First-principles data

According to PBEsol, the GeSi$_5$ (10-11) surface (R32) (11.1-Å-thick slab passivated with hydrogen) has a CBM depth below vacuum of 3.5 eV.
According to PET-OMAD-S (machine-learned potential), neutral Xe at an interstitial site (Xe$_{\mathrm{i}}$) in ZrPtAl (P-62c) (vs. pure elements, 36 atoms/cell) has a formation energy of 10.0 eV.
At the r²SCAN level, the neutral Ge vacancy (V$_{\mathrm{Ge}}$) (site 2 of 4) in CoNi$_7$Ge$_4$ (Pm) (vs. pure elements, 24 atoms/cell) shows a formation energy of 2.0 eV.
According to PBEsol, Cd substituting for Li (Cd$_{\mathrm{Li}}$) in Rb$_2$LiAs (Cmcm) (site fraction 1/8) (remark: doubtful) has a substitutional energy of 0.7 eV.
At the HSE06 level, the neutral Zn vacancy (V$_{\mathrm{Zn}}$) (4-fold site) in MgLa$_2$Zn$_3$Al$_4$ (P-4m2) (vs. pure elements, 30 atoms/cell) (remark: doubtful: it includes the strain energy of another functional's geometry) shows a formation energy of 2.4 eV.
According to PBEsol, Ti$_5$TaIn$_4$ (P4/mmm) has a C33 of 159.0 GPa, a C44 of 76.34 GPa, a VRH Poisson's ratio of 0.318, a v$_L$ (polycrystal) of 4.712 km s⁻¹, a polycrystalline transverse sound velocity of 2.434 km s⁻¹ and a θ$_D$^el of 307.9 K.
According to PBEsol, Sc$_6$Sn$_2$O (Fm-3m) (remark: without LO-TO splitting) has an ω$_{max}$(Γ) of 408 1/cm.
At the PET-OMAD-S (machine-learned potential) level, the neutral In vacancy (V$_{\mathrm{In}}$) in Mg$_7$In (Fm-3m) (64-site supercell, μ_Mg at the Mg-rich limit) shows a formation energy of 0.8 eV.
At the HSE06 level, the (100) surface of Rb2AgVSe4 (Fddd) (7.4 Å film) (remark: doubtful) shows a CBM depth below vacuum of 3.6 eV.
According to PBEsol, S substituting for As (site 2 of 3) in In6As5Sb (P-1) (1 in 10) has a density of electronic states g(E) within roughly 0.4 eV on either side of the Fermi level of 0.431 states/eV per atom.
At the SevenNet-l3i5 (machine-learned potential) level, Li$_3$AlGa$_2$S$_6$ (Cm) shows a heat of formation of -1.0 eV per atom.
At the HSE06 level, the neutral Sb vacancy (V$_{\mathrm{Sb}}$) (site 2 of 3) in CdSb$_6$S$_8$I$_4$ (P-1) (simulation box of 38 atoms) (remark: doubtful: this method may have relaxed the cell to another structure than the given one) shows a calculated largest gap near E$_F$ of 1.800 eV and a calculated electronic gap between occupied and empty levels of 0.000 eV.
According to r²SCAN, Sc substituting for Cr in Cr2GaC MAX phase (P63/mmc) (1 in 16) (remark: doubtful: the cells may be in different spin or electronic states, so their differences needn't come from the stated change) has a substitutional energy of -3.2 eV.
At the SevenNet-0 (machine-learned potential) level, a (100) slab of PuOF (plutonium oxyfluoride) (P4/nmm) (d$_{slab}$ = 7.8 Å) shows a specific surface energy of 0.7 J m-2.
At the EV93 level, a two-dimensional crystal of Mg$_2$VI$_6$ (C2/m) (1L nanosheet) (remark: doubtful) shows a hole effective mass (harmonic mean over directions) of 3.962 m_0.
At the r2SCAN+rVV10 level, YCu6O8Cl (Fm-3m) shows a density of electronic states g(E) within roughly 0.4 eV on either side of the Fermi level of 0.453 states/eV per atom.
At the r2SCAN+rVV10 level, the Sc$_2$In$_2$GaN$_5$ (010) surface (Immm) (d$_{slab}$ = 4.6 Å) shows a CBM depth below vacuum of 3.1 eV.
At the r²SCAN level, the LaNiGe (11-20) surface (P6$_3$/mmc) (d$_{slab}$ = 8.2 Å) shows a work function of 3.7 eV.
According to r2SCAN+D3(BJ), the (001) surface of IrIn2O6 (Pnnm) (17.4 Å film) has a density of electronic states g(E) within roughly 0.2 eV on either side of the Fermi level of 0.522 states/eV per atom.
According to rMS-RPBEl, La$_2$PdAgGe$_2$ (P-6m2) has a density of electronic states g(E) within roughly 0.2 eV on either side of the Fermi level of 0.593 states/eV per atom.
At the PBEsol level, Zr4NiBi2 (I4/mcm) shows a bulk modulus B$_0$ of 87 GPa.
At the HSE06 level, the RhZn$_2$Al$_6$ (10-10) surface (P-62m) (d$_{slab}$ = 18.4 Å) shows a work function of 4.5 eV.
At the r²SCAN level, Bi$_2$Si$_3$O$_9$ (P6$_3$/m) shows a heat of formation of -2.4 eV per atom.
According to r²SCAN, WMo (Amm2) has a volume of 16 Å^3/atom.
At the PBEsol level, the LiAuH$_2$ (11-20) surface (R-3m) (d$_{slab}$ = 14.1 Å) shows a specific surface energy of 0.4 J m-2.
According to r²SCAN, W substituting for Ti (4-fold site) in ZrTi2NiSi4 (Pm) (25% W) has a cell length a of 5.039 Å, a b lattice parameter of 3.681 Å, a unit cell dimension c of 6.432 Å, a doped-site bond distance d$_{avg}$, averaged over the 4 nearest neighbours of 2.611 Å and a lattice volume change on a per-atom basis of -0.430 %.
At the PBEsol level, the neutral W vacancy (V$_{\mathrm{W}}$) in W$_3$Ni$_2$N (P4$_1$32) (simulation box of 24 atoms) shows a density of electronic states g(E) within roughly 0.4 eV on either side of the Fermi level of 0.699 states/eV per atom.
According to PBEsol, a neutral Au-on-Ag antisite in Au4AgCu2 (Pbam) (28-atom cell) has a density of electronic states g(E) within roughly 0.4 eV on either side of the Fermi level of 0.318 states/eV per atom.
At the PBEsol level, Mg$_4$Ce$_2$PtCu (Amm2) shows a ρ of 6.106 g/cc, an avg. NN distance r$_{NN}$ of 2.791 Å, a cell length a of 8.147 Å, a b lattice parameter of 4.253 Å, a unit cell dimension c of 9.984 Å and a mean separation ⟨d⟩ between cerium and its 13 closest neighbors of 3.274 Å.
At the HSE06 level, Ti$_2$VFe (P4/mmm) shows a density of electronic states g(E) within roughly 0.2 eV on either side of the Fermi level of 0.799 states/eV per atom and a mean carrier speed at the Fermi energy of 4.043 10⁵ m/s.
According to HSE06, neutral H at an interstitial site (H$_{\mathrm{i}}$) in MnNiCl$_6$ (P-31m) (simulation box of 24 atoms) has a calculated largest gap near E$_F$ of 1.507 eV, a calculated electronic gap between occupied and empty levels of 1.507 eV, a cell spin magnetic moment of 16 Bohr magnetons and a maximum atom-resolved spin moment of 3.846 Bohr magnetons.
At the r²SCAN level, the neutral Te vacancy (V$_{\mathrm{Te}}$) (site 3 of 3) in SnGe$_4$S$_2$Te$_3$ (Cm) (simulation box of 30 atoms) shows an average displacement of first-nearest-neighbor atoms away from the defect site of -0.330 Å and a max. displacement of host atoms of 1.169 Å.